Simulation summary

## Mn$_2$SSe [#187], -2% uniaxial strain along [1-100]
PBE results
net magnetic moment: 0.00 μB/atom

## V$_7$HgO$_{12}$ [#12]
PBE+U results
formation energy: -2.18 eV/atom

## RuNi [#166]
LDA results
density of states within about 0.2 eV of the Fermi level: 1.251 states/eV per atom
mean Fermi velocity: 3.866 10⁵ m/s

## half-Heusler ScPdSb [F-43m], +2.25% biaxial strain in the (110) plane
SevenNet-l3i5+D3(BJ) (machine-learned potential) results
volume: 21.1 Å³/atom